Q: What does r2SCAN meta-GGA give for ordered Zr₀.₅Ti₀.₅Fe (P4/mmm)?
A: The permittivity at 633 nm (ε1) is 2.6 and the permittivity at 633 nm (ε2) is 19.

Task: estimate the r²SCAN+U+rVV10 result for Rb2CdNiCl6 (R-3m).
Answer: formation energy -1.64 eV/atom

Task: estimate the r2SCAN meta-GGA result for Y4AgIn (P4/mmm).
Answer: nearest neighbours (Y–Ag) 3.15 Å and nearest neighbours (Y–In) 3.26 Å

Task: estimate the r²SCAN+rVV10 result for C₈H₁₈Si₂ (P2₁/c).
Answer: field gradient Vzz (Si) 3.11 ×10²¹ V/m² and field gradient's asymmetry (Si) 0.08